We ran PBEsol on Hf2ZnN (space group P6_3/mmc) and found that its phonon-limited resistivity at 300 K is 38.3 μΩ cm. We ran r2SCAN on ScNi2 (space group Fd-3m) and found that its phonon-limited resistivity at 300 K is 26.7 μΩ cm. We ran r2SCAN on Ni2TaAl (space group Fm-3m) and found that its phonon-limited resistivity at 300 K is 62.5 μΩ cm. We ran r2SCAN on CuSe2 (space group Pa-3) and found that its phonon-limited resistivity at 300 K is 53.4 μΩ cm. When D022 HfGa3 (space group I4/mmm) is calculated with r2SCAN, the phonon-limited resistivity at 300 K is 11.6 μΩ cm. We ran r2SCAN on Hf2N (dihafnium nitride) (space group Pnnm) and found that its phonon-limited resistivity at 300 K is 28.0 μΩ cm. When SrTa2Os2 (space group I4/mmm) is calculated with r2SCAN, the phonon-limited resistivity at 300 K is 35.4 μΩ cm. We ran PBEsol on ThCr2Si2-type SmNi2As2 and found that its phonon-limited resistivity at 300 K is 28.1 μΩ cm. When CaTbPt6 (space group P4/mmm) is calculated with r2SCAN, the phonon-limited resistivity at 300 K is 17.0 μΩ cm. We ran PBEsol on rocksalt scandium monoselenide and found that its phonon-limited resistivity at 300 K is 40.7 μΩ cm. When CuSbAs2 (space group Pmn21) is calculated with r2SCAN, the phonon-limited resistivity at 300 K is 37.5 μΩ cm. We ran r2SCAN on La5Ni2Al3 (space group Cmcm) and found that its phonon-limited resistivity at 300 K is 228.9 μΩ cm. When Hf6ON2 (space group P-31m) is calculated with r2SCAN, the phonon-limited resistivity at 300 K is 109.3 μΩ cm. We ran r2SCAN on Tm3PbC (space group Pm-3m) and found that its phonon-limited resistivity at 300 K is 30.2 μΩ cm. We ran r2SCAN on Y3Bi2Te (space group Immm) and found that its phonon-limited resistivity at 300 K is 23.6 μΩ cm. We ran r2SCAN on YZrN2 (space group R-3m) and found that its phonon-limited resistivity at 300 K is 13.8 μΩ cm. When Ca5Au2 (space group C2/c) is calculated with r2SCAN, the phonon-limited resistivity at 300 K is 37.5 μΩ cm. We ran r2SCAN on Na2N2F (space group R-3m) and found that its phonon-limited resistivity at 300 K is 51.3 μΩ cm. When Zr4CuAs (space group I422) is calculated with r2SCAN, the phonon-limited resistivity at 300 K is 75.1 μΩ cm. We ran r2SCAN on Ti6C5 (space group C2/m) and found that its phonon-limited resistivity at 300 K is 16.2 μΩ cm. We ran PBEsol on Zr4Zn2O (space group C2/m) and found that its phonon-limited resistivity at 300 K is 85.0 μΩ cm. When Y2CuAu (space group P2_1/m) is calculated with r2SCAN, the phonon-limited resistivity at 300 K is 43.5 μΩ cm. When Zr5Si2As2 (space group Cmce) is calculated with r2SCAN, the phonon-limited resistivity at 300 K is 54.3 μΩ cm. When Lu3Ni6Al2 (space group Im-3m) is calculated with r2SCAN, the phonon-limited resistivity at 300 K is 41.8 μΩ cm.